crystal	space group	system	functional	remark	result
InxGa1−xAs (x = 0.378)	F-43m, cubic	random substitutional alloy	r2SCAN+rVV10	-	mixing enthalpy ΔH_mix 17.7 meV per atom; symmetric Margules parameter W 0.150 eV per shared site; density ρ 5.48 g cm⁻³; (V − V_Vegard)/V_Vegard -0.1 %
Y3CoAlS7	P63	-	r2SCAN	-	magnetic moment per atom 0.00 μ_B/atom
Al2MoO6	P42/mnm, tetragonal	substitutional nickel on the molybdenum site (NiMo)	r2SCAN with HSE06 band edges	further charges may be stable	no. of unpaired e⁻ (charge 0) 2; no. of unpaired e⁻ (charge -1) 1; no. of unpaired e⁻ (charge -2) 0.00
LaAuO	P4/nmm, tetragonal	substitutional chlorine on the oxygen site (ClO)	DD-RSH-CAM	The perfect crystal gains by a distortion that a defect or a carrier set off in another calculation, so it is probably unstable at 0 K, and these numbers are for the undistorted form	(0/+) thermodynamic transition level above the valence band edge 0.36 eV; (0/+) thermodynamic transition level below the conduction band edge 0.00 eV
BaPd5(10-11)	P6/mmm, hexagonal	a half-occupied layer of Pd termination above BaPd2	r2SCAN	-	work function 3.57 eV
2H-MoS2	P63/mmc	C on S's site next to Se on S's site	r2SCAN	C_S–Se_S(-1) has its parts in two layers	Eb (> 0 is attractive) for C_S^- + Se_S^0 → (C_S-Se_S)^- 0.03 eV
CsTmZnSe3	Cmcm	F on Se's site, site 8f at 0 0.38 0.56	r2SCAN+rVV10 with HSE06 band edges	-	ZPL energy for hole capture by the -1 charge state 1.97 eV; relaxation energy E_rel (hole capture, initial charge -1) 0.89 eV; mean energy of the phonons coupled to hole capture by a centre of charge -1 21 meV; lower bound on the Huang–Rhys factor S for hole capture in charge state -1 42.8; classical barrier for nonradiative hole capture in charge state -1 0.33 eV; Eem (radiative h⁺ capture, initial charge -1) 1.08 eV
Zr5Pd9P7(010)	Amm2, orthorhombic	a half-occupied layer of Zr termination above Pd and, on the other side, a half-occupied layer of Zr termination above P	r2SCAN	-	surface energy γ̄ (mean of top and bottom surfaces) 1.62 J m-2; mean tensile surface stress averaged over in-plane directions 1.5 N/m
Ge4Se9	Pca21, orthorhombic	substitutional iodine on the selenium site (ISe), 4a site at (0.15, 0.3, 0.09)	HSE06	-	(0/+) thermodynamic transition level above the valence band edge 1.36 eV; (0/+) thermodynamic transition level below the conduction band edge 0.99 eV; (−/0) thermodynamic transition level above the valence band edge 1.41 eV; (−/0) thermodynamic transition level below the conduction band edge 0.94 eV
Ba3Al2SnSi(101)	Imm2, orthorhombic	Al termination above Al and Ba	r2SCAN	-	work function 3.30 eV
Sc2CuAu3	P4mm	(100) surface, ending in half a plane of ScCuAu over ScAu2	r2SCAN	-	mean of the two principal surface stresses (tension positive) 0.9 N/m
Hf5Al3N(10-11)	P63/mcm, hexagonal	HfAl termination above HfAl and HfAl and, on the other side, Hf termination above N	r2SCAN	-	surface energy γ̄ (mean of top and bottom surfaces) 2.08 J m-2; mean tensile surface stress averaged over in-plane directions 1.1 N/m
Mo2Ga2C	P63/mmc	neutral Mo vacancy, Mo-rich	r2SCAN	-	formation energy 1.74 eV
SrCd2Sb2(10-12)	P-3m1, trigonal	Sb termination above Cd, from the bulk band edges	r2SCAN+rVV10	-	E_vac − E_VBM 4.35 eV
zircon-type HfSiO4	-	substitutional aluminum on the hafnium site (AlHf)	r2SCAN with HSE06 band edges	-	ZPL position for electron capture by a center of charge 0 5.90 eV; reorganisation energy λ for electron capture by a centre of charge 0 1.19 eV; mean phonon energy of the q → q − 1 electron-capture transition with q = 0 75 meV; Huang–Rhys factor (lower bound) for electron capture in the 0 charge state 15.8; classical ΔEb for nonradiative electron capture at charge 0 4.66 eV; emission maximum assuming radiative electron capture by a center of charge 0 4.71 eV
Cu2Ga2Te3Se	C2	(11-1) surface, ending in GaTe over CuTe, from the bulk band edges	HSE06	-	E_vac − E_VBM 5.29 eV
Pr6RuBr10(001)	P-1, triclinic	Br termination above Br, Br and Pr, from the bulk band edges	HSE06	4f levels left out	E_vac − E_VBM 4.17 eV
GaAl2N3	Cm, monoclinic	interstitial hydrogen (H_i)	r2SCAN with HSE06 band edges	-	(−/+) thermodynamic transition level above the valence band edge 2.91 eV; (−/+) thermodynamic transition level below the conduction band edge 1.77 eV
Sr2PdAuIn4	Amm2	(100) surface, ending in half a plane of In over In and SrPd	r2SCAN	-	work function 4.23 eV
PrNiGe2(010)	Cmcm, orthorhombic	Ge termination above Pr	r2SCAN	-	surface formation energy 1.42 J m-2
GdNiZn(10-10)	P-62m, hexagonal	a half-occupied layer of Zn termination above Ni	r2SCAN	-	work function 3.69 eV
CaFe0.5Mg0.5Si2O6	C2/c	random alloy	r2SCAN+U	-	average Fe–O nearest-neighbor distance 2.13 Å; average Mg–O nearest-neighbor distance 2.08 Å
2H-MoSe2	P63/mmc, hexagonal	native selenium interstitial (Se_i), growth conditions giving the lowest defect formation energy	r2SCAN+rVV10 with HSE06 band edges	further charges may be stable	midgap formation energy 3.63 eV
GdV2Al20(111)	Fd-3m, cubic	Gd termination above 3 Al and, on the other side, 3 Al termination above 3 Al and 6 Al	r2SCAN	-	surface energy γ̄ (mean of top and bottom surfaces) 1.09 J m-2; mean tensile surface stress averaged over in-plane directions 2.3 N/m